formula, space group, system, theory, remark, result
BaP2Ti, R-3m, -, DFT (PBEsol), -, heat of formation -0.98 eV per atom
InAl3N2As2, Cmm2, on the lattice of InGa3N2As2, r2SCAN meta-GGA, -, electronic DOS in a window of about ±0.2 eV centered on the Fermi energy 0.116 states/eV per atom
MgNiO6Sn2, R3, spins alternating (10-10) planes, r2SCAN meta-GGA, -, V/N 11.2 Å³/atom
Ba4Br10Pb, I4/m, -, r2SCAN meta-GGA, -, V/N 37.3 Å³/atom
ordered GaP0.5Sb0.5, P3m1, P3m1 order with 50% unlike pairs, HISS+SOC, doubtful: it includes the strain energy of another functional's geometry, "E − E(P3m1 order, 25% unlike pairs) 3.736 meV/atom"
Al4Fe7Sn, P-3m1, -, HSE06 hybrid DFT, -, theoretical Eg 0.00 eV
MoS5SeSn2, P3m1, -, DFT-LDA, -, electronic DOS in a window of about ±0.2 eV centered on the Fermi energy 0.176 states/eV per atom
Fe3Co4Ni5, Pmm2, +1% biaxial strain in the (001) plane, EAM (force field), -, energy relative to the unstrained structure 0.749 meV/atom; average in-plane stress (tensile positive) 1.079 GPa